Calculated properties

* Ti4C3Bi (R-3m), (11-20) surface, 4.7 Å film: DFT-HSE06 density of states N(E) averaged over approximately E$_{F}$ ± 0.2 eV 0.304 states/eV per atom
* AgPb4 (Ccce): PET-OMAD-S (machine-learned potential) max. Γ phonon freq. (computed cell) 121.3 cm^-1
* WRu$_{3}$Al$_{2}$ (P4/mmm): PET-OMat-S (machine-learned potential) Voigt–Reuss–Hill shear modulus 100.3 GPa, Young's modulus (Voigt–Reuss–Hill average) 261.2 GPa, C$_{11}$ 308.0 GPa, C$_{12}$ 153.9 GPa, C$_{13}$ 182.0 GPa, C$_{33}$ 334.9 GPa
* Mn$_{2}$Ga$_{2}$Si, (0001)-cut slab, about 10 Å thick, orientation given in the ordered crystal's axes, with indium in place of the outermost gallium: vdW-DF-cx electron work function 4.50 eV
* NaBC (P6$_{3}$/mmc): DFT (LDA) computed E$_{g}$^dir 0.587 eV
* NbCuAl (I4mm), (110) surface, 12.2 Å film: DFT-PBEsol electron work function 4.26 eV
* AuAgIn$_{4}$ (P4/mmm), Pt at the Ag position, on 1 of 4 sublattice sites: DFT-r2SCAN a 4.638 Å, lattice parameter c 6.564 Å, ⟨d⟩ from the doped site to its 8 NNs 2.781 Å, ΔV/V (per-atom volumes) -1.375 %
* InSn$_{2}$Se$_{4}$(110) surface (I$\bar{4}$2d), 7.0 Å slab: DFT-PBEsol density of states N(E) averaged over approximately E$_{F}$ ± 0.2 eV 0.269 states/eV per atom
* HfTiInN (P-3m1): r2SCAN+SOC density of states N(E) averaged over approximately E$_{F}$ ± 0.2 eV 0.407 states/eV per atom
* Nb$_{4}$W$_{3}$ (R$\bar{3}$m), Ta at the Nb position (next to 5 Nb and 3 W), on 1 of 16 sublattice sites: DFT-r2SCAN a 4.568 Å, ⟨d⟩ from the doped site to its 8 NNs 2.804 Å, ΔV/V (per-atom volumes) 0.023 %
* MnP-type nickel monosilicide(001) surface, 5.5 Å slab: DFT-r2SCAN electron work function 4.30 eV [expt.: NiSi (Pnma): work function = 4.82 eV]
* MgLaZn (P31m): DFT-PBEsol density of states N(E) averaged over approximately E$_{F}$ ± 0.4 eV 0.843 states/eV per atom
* ordered Sn$_{0.5}$Ge$_{0.5}$O$_{2}$ (Cmmm), Se at the O position (next to 2 Ge and 1 Sn), on 1 of 16 sublattice sites: DFT (LDA) computed energy gap between occupied and unoccupied states 0.209 eV
* ordered LaGa$_{0.5}$Al$_{2.5}$ (Amm2), Cd at the Ga position, on 1 of 4 sublattice sites: vdW-DF3-opt2 density of states N(E) averaged over approximately E$_{F}$ ± 0.4 eV 0.379 states/eV per atom
* silver niobate (AgNbO$_{3}$) (P2$_{1}$/c): DFT-PBEsol electron band mass 0.60 mₑ
* Co4NiCu2 (R-3m): PET-OMat-S (machine-learned potential) lowest zone-center optical phonon frequency (negative if imaginary) 57.92 cm^-1